Ta3Ni2Si (No. 227)
functional: r2SCAN
G-modulus: 75.3 GPa
elastic modulus: 203 GPa
Poisson ratio (ν): 0.35
crystallographic density Dx: 13.3 g/cm3
K: 220 GPa
universal anisotropy factor AU: 0.26

Bi(N3)3 (No. 2)
functional: r²SCAN+rVV10
G-modulus: 14.6 GPa
elastic modulus: 37.0 GPa
Poisson ratio (ν): 0.26
crystallographic density Dx: 4.14 g/cm3
K: 24.5 GPa
universal anisotropy factor AU: 2.8

Y247 (Ba4Y2Cu7O15)
functional: r2SCAN
G-modulus: 54.8 GPa
elastic modulus: 143 GPa
Poisson ratio (ν): 0.31
crystallographic density Dx: 6.28 g/cm3
K: 117 GPa
universal anisotropy factor AU: 1.2

ordered Mg0.25Zn0.75Ni (No. 123)
functional: r2SCAN
G-modulus: 64.8 GPa
elastic modulus: 169 GPa
Poisson ratio (ν): 0.31
crystallographic density Dx: 7.89 g/cm3
K: 147 GPa
universal anisotropy factor AU: 2.7